DFT results

We ran r2SCAN+rVV10 on tetragonal Hf0.5Zr0.5O2:Al,Mo (P42/nmc, 12.5% Al and 6.25% Mo relative to all cations) (unstressed, disorder represented by a single Hf13Zr13Al4Mo2O64 quasirandom cell) (remark: the tetragonal cell is distorted, and is tetragonal only on average) and found that its cell volume divided by the number of cation sites is 32.95 Å³.

We ran r2SCAN ΔSCF on HSE06 geometries on an O atom (bonded to 1 N at 1.39 Å and 2 Ga at 1.92 to 2.02 Å; bonded to the added N; 1.9 Å into the amorphous In3GaZn2O8 from the interface) at an O vacancy with added NH (charge +6; 0.6 Å into the amorphous In3GaZn2O8 from the interface) in a stack of Al2O3 on In3GaZn2O8 (both amorphous) (remark: atoms' shifts narrowly missed their lab check; one small model of the interface; includes a wider rearrangement of the stack; an unsure alignment; atoms move off their sites; the passivant doesn't stay bonded at the defect) and found that its ΔBE (O 1s, same atom, with defect minus without) is 3.97 eV.

When the N_O defect in rutile GeO2 (net magnetization 0 μB (q = +5), 1 μB (q = +4), metastable geometry for q = +4) is calculated with HSE06 (remark: it has rearranged away from the named sites; the same atoms are lower as another defect; an unsure charge correction; from an extrapolated curve; such barriers missed their lab check, and real ones can be far lower), the classical electron-capture energy barrier from the crossing of the configuration-coordinate curves, initial charge +5 is 0.02 eV, the Marcus barrier for electron capture in charge state +5 is 0.00 eV and the Marcus barrier for hole capture in charge state +4 is 0.22 eV.

We ran HSE06 ΔSCF on r2SCAN geometries on the Ga_Ge-Li_i complex in Ge (at the measured lattice, charge 0, atom: Li with 1 Ga at 2.49 Å and 9 Ge at 2.56 to 2.89 Å, part of the defect) (remark: such values missed their lab check, which had only other elements; one k-point can split like atoms by about 0.3 eV) and found that its Li 1s XPS chemical shift vs. interstitial Li (q = +1) is -0.37 eV.